{"formula": "TiVGe2Si2", "sg": "C2, No. 5", "xc": "PBEsol", "ΔE_f [eV per atom]": -0.5}
{"formula": "rock-salt tantalum carbide", "sg": "Fm-3m, No. 225", "observed": "formation enthalpy -35 kcal/mol, or -0.759 eV/atom (298 K)", "xc": "PET-MAD-S 1.6 (machine-learned potential)", "ΔE_f [eV per atom]": -0.7}
{"formula": "MoReS2Se2", "sg": "P3m1, No. 156", "xc": "r²SCAN+rVV10", "ΔE_f [eV per atom]": -0.6}
{"formula": "ordered Sc0.75Ga0.125Al0.125N", "sg": "P3m1, No. 156", "xc": "PBE", "remark": "doubtful: it includes the strain energy of another functional's geometry", "ΔE_f [eV per atom]": -1.5}